Simulation summary

| crystal | space group | system | theory | remark | result |
|---|---|---|---|---|---|
| tetragonal dimolybdenum nitride | No. 141 | point defect Mn<sub>N</sub> | RPBE on r²SCAN geometries | not checked against measurements; the host's order may not be its lowest; the perfect host can distort, which makes this less sure; the ideal crystal is unstable in this method | heat of solution of manganese (references: bulk Mn, N<sub>2</sub>) 3.73 eV |
| interstitially incorporated Cu in amorphous Ge<sub>2</sub>As<sub>3</sub>Se<sub>5</sub> | - | charge 0, mean over cells' lowest sites | r²SCAN+rVV10 on r²SCAN geometries | not checked against measurements; a learned potential made the glass; the guest binds to a flaw of the glass in some cells; charge or spin leaves the guest in some cells | E<sub>sol</sub> (ref. bulk Cu) 0.22 eV; solution energy relative to a free copper atom -3.92 eV |
| an extra Ir atom in amorphous Ti38B25N37 | - | relaxed from the largest voids, mean over sites | r2SCAN meta-GGA | not checked against measurements; a learned potential made the glass; the glass settled further at some sites | E<sub>sol</sub> (ref. bulk Ir) -0.12 eV |
| Si<sub>4</sub>O<sub>5</sub>N<sub>2</sub> with an amorphous structure | - | one Ar atom, at one cell's lowest site, centred 2.71 Å from the nearest atom of the undisturbed glass, closest contact Ar to O 2.85 Å | r²SCAN on r²SCAN+rVV10 geometries | not checked against measurements; a learned potential made the glass | binding energy of the dissolved species in the host (free gas as zero, negative if bound) 0.22 eV |
| porous carbon-doped oxide (SiCOH) with a methyl-to-silicon ratio of 2:3 (Si<sub>27</sub>C<sub>18</sub>O<sub>45</sub>H<sub>54</sub> supercell) | - | one H2 molecule, at one cell's lowest site, centred 3.03 Å from the nearest atom of the undisturbed glass, closest contact H to O 2.82 Å | r²SCAN on r²SCAN+rVV10 geometries | not checked against measurements; the glass is a bond-switching model | binding energy of the dissolved species in the host (free gas as zero, negative if bound) -0.03 eV |
| hexagonal tungsten monocarbide | No. 187 | point defect Mo<sub>W</sub> | RPBE on r²SCAN geometries | not checked against measurements | solution energy of Mo relative to bulk Mo and bulk W 0.04 eV |
| tetragonal Ta<sub>4</sub>N<sub>3</sub> | No. 139 | point defect Ni<sub>Ta</sub>, an ordered alloy, the lowest of the inequivalent sites | r2SCAN meta-GGA | not checked against measurements | solution energy of Ni relative to bulk Ni and bulk Ta 1.38 eV |
| CoSi2 | Fm-3m | Cu on Co's site | RPBE on r²SCAN geometries | not checked against measurements | solution energy of Cu relative to bulk Cu and bulk Co 1.27 eV |
| an extra Sn atom in organosilicate glass (SiCOH) with CH2 as a quarter of its bridges | - | charge +2, Fermi level at mid-gap, mean over cells' lowest sites | r2SCAN meta-GGA | not checked against measurements; the glass is a bond-switching model | E<sub>sol</sub> (ref. bulk Sn) 4.16 eV; solution energy relative to a free tin atom 1.03 eV |
| InGaZnO<sub>4</sub> with an amorphous structure | - | one He atom, at one cell's lowest site, centred 1.35 Å from the nearest atom of the undisturbed glass, closest contact He to O 2.55 Å | rev-vdW-DF2 on r²SCAN+rVV10 geometries | not checked against measurements; a learned potential made the glass; bonds of the glass change | binding energy of the dissolved species in the host (free gas as zero, negative if bound) 0.25 eV |
| extra Co atom in porous organosilicate glass (SiCOH) with two methyl groups to three Si | - | charge +2, Fermi level at mid-gap, mean over cells' lowest sites | PBEsol on r²SCAN geometries | not checked against measurements; the glass is a bond-switching model | E<sub>sol</sub> (ref. bulk Co) 5.55 eV; solution energy relative to a free cobalt atom -0.27 eV |
| reduced-density amorphous SiO<sub>2</sub> | - | one H2O molecule, at one cell's lowest site, centred 2.99 Å from the nearest atom of the undisturbed glass, closest contact H to O 2.39 Å | PBE0-D3(BJ) on r²SCAN+rVV10 geometries | not checked against measurements; the glass is a bond-switching model | binding energy of the dissolved species in the host (free gas as zero, negative if bound) -0.46 eV |